DFT results

## CrS in P6_3/mmc, lattice fixed to that of CrSe
GGA-PBEsol results
lowest zone-centre optic mode frequency (negative when imaginary): 108.1 1/cm

## hexagonal Mn3Ge in P6_3/mmc
PET-OMat-S (machine-learned potential) results
lowest zone-centre optic mode frequency (negative when imaginary): 109.0 1/cm

## TiTaWAl in P4mm
BEEF-vdW results
lowest zone-centre optic mode frequency (negative when imaginary): 128.7 1/cm

## Pb4SSe2Te in P4mm
GGA-PBEsol results
lowest zone-centre optic mode frequency (negative when imaginary): -41.02 1/cm

## Ca2Ir3Si in R-3m
PET-MAD-S 1.6 (machine-learned potential) results
lowest zone-centre optic mode frequency (negative when imaginary): 68.11 1/cm

## C49 HfSi2 in Cmcm, at 16 GPa
GGA-PBEsol results
lowest zone-centre optic mode frequency (negative when imaginary): 137.9 1/cm

## Rh3Sn in Pm-3m
rev-vdW-DF2 results
lowest zone-centre optic mode frequency (negative when imaginary): 121.2 1/cm

## Mg5SSeTe3 in R3m
r2SCAN meta-GGA results
lowest zone-centre optic mode frequency (negative when imaginary): 29.48 1/cm
average high-frequency dielectric constant: 4.667
isotropically averaged refractive index n(λ → ∞): 2.160
birefringence (ne − no): -0.009